{"compound": "amorphous HfO₂ with 6.7 OH per 100 Å² of surface", "system": "reaction O-H* + HfCl4 → O-HfCl3* + HCl at a full inhibitor layer of isopropanol (bound by iPrOH + OH* → C3H7O* + H2O; 5.0 per nm²), 1.19 nm² of surface per supercell", "method": "rev-vdW-DF2//r2SCAN+rVV10", "remark": "not checked against measurements; from a constrained structure, not a true saddle; one patch of a glass that a learned potential made", "ΔE_TS (vs. separated reactants) [eV]": 2.04, "transition-state energy relative to the adsorbed state [eV]": 2.44, "inhibitor-induced shift in transition-state energy (inhibited minus uninhibited surface, each at its best site) [eV]": 3.35}
{"compound": "clean TiN(100)", "system": "reaction [CH3O3S]* + Mo(CO)6 → [CH3O3S]Mo(CO)5* + CO at a full inhibitor layer of methanesulfonic acid (bound by MeSO3H → CH3SO3* + ½ H2; 5.6 per nm²), 1.78 nm² of surface per supercell", "method": "r2SCAN+rVV10", "remark": "not checked against measurements", "ΔE_TS (vs. separated reactants) [eV]": 1.12, "transition-state energy relative to the adsorbed state [eV]": 1.49, "reaction energy from the separated reactants to the adsorbed products [eV]": 0.75, "overall reaction energy, separated reactants to separated products [eV]": 0.77}